HSE06 run on Cd2CaSb2 (P-3m1, trigonal) finished: calculated band gap E_g = 0.81 eV